Computed values

Calculations on rutile TiO$_{2}$ with 2 Al_Ti and 1 V_O per 8-f.u. cell (most energetically favorable configuration examined, (001) film with -2% biaxial misfit strain, symmetry Cm, ideal rutile parent-cell axes a ≤ b, constant-strain monodomain response at 0 K) with r²SCAN+rVV10 with PBEsol's Born charges and ε∞ (remark: this method missed its lab check; undoped rutile TiO2 comes out much too soft) yield a mean static permittivity of 42.5, a static permittivity normal to the film of 62.7, a static permittivity along a of 32.4, a static permittivity along b of 32.4 and a static permittivity along c of 62.8. Calculations on Ba/Nb co-doped tetragonal HfO$_{2}$ (P42/nmc) with 3.12% Ba and 6.25% Nb on the cation sites (zero external stress, random alloy modelled by one Hf$_{29}$Nb$_{2}$BaO$_{64}$ SQS) with DFT-r2SCAN (remark: the same calculation in r2SCAN+rVV10 missed its lab check; the tetragonal cell is distorted, and is tetragonal only on average) yield a mean static permittivity (at fixed strain) of 31.7, a lowest principal static permittivity (at fixed strain) of 22.5, a middle principal static permittivity (at fixed strain) of 33.9 and a highest principal static permittivity (at fixed strain) of 38.8. With r²SCAN+rVV10, we obtain for polar orthorhombic (Pca21) ZrO$_{2}$ with Ba on 3.12% of the cation sites and compensating vacancies on 1.56% of the O sites ((001) layer biaxially strained by -2%, one Zr$_{31}$BaO$_{63}$ quasirandom cell, no configurational averaging) (remark: not checked against measurements) a mean static permittivity (at fixed strain) of 23.7, a static permittivity normal to the film (at fixed strain) of 27.0, a mean optical permittivity of 5.04, a static permittivity along the long axis a (at fixed strain) of 20.4, a static permittivity along b (at fixed strain) of 23.7 and a static permittivity along the polar axis c (at fixed strain) of 27.0. With r²SCAN+rVV10, we obtain for monoclinic HfO$_{2}$, space group P21/c (lattice-matched to the polar phase's (101) plane under 0% biaxial strain, in its own preferred orientation by energy) (remark: not checked against measurements; the monoclinic phase is strongly distorted; linear only in small fields; functionals disagree widely) a mean static permittivity (at fixed strain) of 242.8, a static permittivity normal to the film (at fixed strain, with its long axis at about 45° to the film's normal, its twofold axis in the film's plane and the normal within its acute angle) of 129.8, a lowest principal static permittivity (at fixed strain) of 16.1, a middle principal static permittivity (at fixed strain) of 29.1 and a highest principal static permittivity (at fixed strain) of 683.2. Calculations on Si-doped rutile TiO$_{2}$ (1 Si replacing Ti in 8 formula units) (monodomain epitaxial (110) film, misfit strain 0%, C2/m symmetry, a ≤ b in the ideal rutile setting, at 0 K and constant strain) with DFT-PBEsol (remark: the same calculation in r2SCAN+rVV10 missed its lab check; for one orientation of the dopants; undoped rutile TiO2 comes out much too soft) yield a mean static permittivity of 109, a static permittivity normal to the film of 77.0, a static permittivity along a of 88.8, a static permittivity along b of 88.8 and a static permittivity along c of 149. With DFT (LDA), we obtain for Y/Ta co-doped tetragonal HfO$_{2}$ (P42/nmc) with 6.25% Y and 6.25% Ta on the cation sites (coherent with the (001) plane of the polar phase at -2% biaxial strain, in its own most stable orientation, one SQS supercell (Hf$_{28}$Y$_{2}$Ta$_{2}$O$_{64}$)) (remark: the same calculation in r2SCAN+rVV10 missed its lab check; the tetragonal cell is distorted, and is tetragonal only on average) a mean static permittivity (at fixed strain) of 33.0, a static permittivity normal to the film (at fixed strain, with its fourfold axis along the film's normal) of 19.9, a lowest principal static permittivity (at fixed strain) of 19.6, a middle principal static permittivity (at fixed strain) of 34.7 and a highest principal static permittivity (at fixed strain) of 44.8. Calculations on polar o-Hf$_{0.5}$Zr$_{0.5}$O$_{2}$ with 6.25% of the cations replaced by Ti ((001) layer biaxially strained by -3%, one Hf$_{15}$Zr$_{15}$Ti$_{2}$O$_{64}$ quasirandom cell, no configurational averaging) with DFT-PBEsol (remark: not checked against measurements) yield a mean static permittivity (at fixed strain) of 23.4, a static permittivity normal to the film (at fixed strain) of 24.8, a mean optical permittivity of 5.50, a static permittivity along the long axis a (at fixed strain) of 20.7, a static permittivity along b (at fixed strain) of 24.8 and a static permittivity along the polar axis c (at fixed strain) of 24.8. With DFT-HSE06, we obtain for Sc/Ta co-doped tetragonal ZrO$_{2}$ (P42/nmc) with 6.25% Sc and 6.25% Ta on the cation sites (zero external stress, random alloy modelled by one Zr$_{28}$Sc$_{2}$Ta$_{2}$O$_{64}$ SQS) (remark: the same calculation in r2SCAN+rVV10 missed its lab check) a mean static permittivity (at fixed strain) of 56.8, a lowest principal static permittivity (at fixed strain) of 18.7, a middle principal static permittivity (at fixed strain) of 71.3 and a highest principal static permittivity (at fixed strain) of 80.2.